Simulation summary

Compound; Symmetry; Theory; Result
Pd2Pt4Bi; C2/m; r2SCAN; "stiffness coefficient c44 23.9 GPa; stiffness coefficient c55 27.8 GPa; stiffness coefficient c66 63.6 GPa; stiffness coefficient c15 -31.2 GPa; stiffness coefficient c25 19.6 GPa; stiffness coefficient c35 9.6 GPa"
LaMn4Si2; Cmmm; r2SCAN; "stiffness coefficient c11 162 GPa; stiffness coefficient c12 52.3 GPa; stiffness coefficient c13 43.6 GPa; stiffness coefficient c22 122 GPa; stiffness coefficient c23 50.6 GPa; stiffness coefficient c33 166 GPa"
inverse weberite MnFeF5·2H2O; -; r2SCAN+U; "stiffness coefficient c44 31.5 GPa; stiffness coefficient c55 27.5 GPa; stiffness coefficient c66 34.6 GPa"
BiMnIn2Se6; C2/c; r2SCAN+rVV10; "stiffness coefficient c11 71.9 GPa; stiffness coefficient c12 32.6 GPa; stiffness coefficient c13 33.2 GPa; stiffness coefficient c22 74.9 GPa; stiffness coefficient c23 42.4 GPa; stiffness coefficient c33 83.0 GPa"
LaY2ScS4; P2/m; r2SCAN; stiffness coefficient c46 33.5 GPa
Sc8Ag2Sn; C2/m; r2SCAN; "stiffness coefficient c11 110 GPa; stiffness coefficient c12 42.5 GPa; stiffness coefficient c13 46.9 GPa; stiffness coefficient c22 105 GPa; stiffness coefficient c23 44.5 GPa; stiffness coefficient c33 132 GPa"
MnPdAu; Cm; r2SCAN; "stiffness coefficient c11 192 GPa; stiffness coefficient c12 141 GPa; stiffness coefficient c13 101 GPa; stiffness coefficient c22 177 GPa; stiffness coefficient c23 121 GPa; stiffness coefficient c33 189 GPa"
ThCr4Al8; I4/mmm; r2SCAN; "stiffness coefficient c11 238 GPa; stiffness coefficient c12 31.2 GPa; stiffness coefficient c13 41.3 GPa; stiffness coefficient c33 187 GPa; stiffness coefficient c44 84.5 GPa; stiffness coefficient c66 74.0 GPa"